With r²SCAN, we obtain for a vacancy of Hf in monoclinic HfO2 (P21/c) (net spin 0 μB at charge -2 and 1 μB at charge -3, in a metastable form at charge -3) (remark: one charge is never the lowest (negative U); this method missed its lab check) a transition level ε(2-/3-) measured from the VBM of 1.36 eV and a transition level ε(2-/3-) measured down from the CBM of 3.22 eV.
With DD-r2SCAN, we obtain for C on Si's site next to O on C's site in 4H-SiC (P63mc) (in its lowest form at each charge) (remark: not checked against measurements) a transition level ε(2+/1+) measured from the VBM of 1.36 eV, a rate of change with pressure of ET − EV for the (+2/+1) level of 5 meV/GPa and a pressure derivative of the (+2/+1) level depth below the conduction-band minimum of -2 meV/GPa.